r2SCAN gives hexagonal Ga3AsTe2 (P6_3/mcm) a mass density of 4.66 g/cm^3, an energy relative to competing phases of 168 meV/atom, an E_coh of 2.93 eV atom⁻¹ and a D(E_F) of 0.13 per eV per atom.

r2SCAN gives monoclinic PbMgZrF8 (C2/c) a volume per atom of 11.8 A^3/atom.

r2SCAN gives GdLu2Cd3 (P4/mmm) a mass density of 9.35 g/cm^3, an energy relative to competing phases of 2 meV/atom, an E_coh of 2.98 eV atom⁻¹ and a D(E_F) of 0.71 per eV per atom.

r2SCAN+rVV10 gives hexagonal CsRb2BN2 (P6_3/mmc) an E_f of -0.55 eV atom⁻¹.

HSE06 with spin-orbit coupling predicts that TlBiO2 (C2/c) has a difference between the direct and fundamental band gaps (HSE06+SOC) of 1.01 eV and a spin–orbit lowering of the HSE06 gap E_g of 0.06 eV.

r2SCAN gives monoclinic KVO2(SeO3) (P2_1/c) an E_f of -1.86 eV atom⁻¹.

PBE gives tetragonal Sc2Sb (P4/nmm) a magnetic moment of 0.11 μB per atom.

r2SCAN+rVV10 gives the (10-17) facet of ilmenite-type CuVO3 (R-3) a γ_surf of 0.86 J/m².